Calculated properties

4H-SiC [P63mc], interstitial C next to interstitial C, 4H polytype, charge +1, spin 1/2, about Cs symmetry by PBEsol on HSE06 geometries → net spin on all the C atoms 0.76 electrons, net spin on all the Si atoms 0.24 electrons
amorphous InGaZnO4 (cooled at 3 K/ps), Ga atom (bonded to 4 O; 2.79 Å from the defect) at an O vacancy holding two H (charge 0; as two H on metals; the missing O was bonded to 3 In and 1 Zn; nearest metals Zn at 1.9 Å, In at 2.2 Å, In at 2.2 Å, In at 2.3 Å and Ga at 3.1 Å) by LAK on r2SCAN geometries (remark: such values missed their lab check; a learned potential made the glass) → quadrupole coupling C_Q of ⁷¹Ga 14.9 MHz
gas-phase dissociative electron attachment e⁻ + Rh(acac)(C2H4) → Rh(C2H4)⁻ + acac, acac: acetylacetonato by PBE0-D3(BJ)//ωB97X-D3(BJ) (remark: not checked against measurements) → thermochemical threshold energy at 0 K 2.90 eV
Si-Si bond cleavage in Si(SiH3)F2-SiH3 (a cluster model of silicon) by HF in aqueous solution, 2 extra explicit H2O, [etchant] = 1 M, associative pathway by ωB97M-V/SMD//B3LYP-D4 (remark: this method missed its lab check) → electronic energy of the reactant complex relative to the separated reactants -28.8 kJ/mol, electronic energy of the first transition state relative to the separated reactants (Si-F forms and H transfer) -25.8 kJ/mol, electronic energy of the intermediate relative to the separated reactants (adduct) -33.6 kJ/mol, electronic energy of the second transition state relative to the separated reactants (Si-Si breaks and H transfer) 35.9 kJ/mol, electronic energy of the product complex relative to the separated reactants -150.8 kJ/mol